formula; case; theory; remark; net Ir atom uptake per ALD cycle at 200 °C [atoms/nm²]; net Ir atom uptake per ALD cycle at 300 °C [atoms/nm²]
thermal atomic layer deposition of iridium on the Ir(111) surface with Ir(Me-amd)(CO)2 followed by O2 and then NH3; doses: 10 Pa for 2 s then 100 Pa for 10 s then 100 Pa for 10 s, with 5 s purges, Me-amd: N,N'-dimethylacetamidinate; a mean-field microkinetic model on r²SCAN+rVV10//rev-vdW-DF2 (worse than guessing on published processes); "this model missed its lab check; the model has no sink for the precursor's carbon, so any that stays limits growth; self-limited growth"; 1.9; 7.3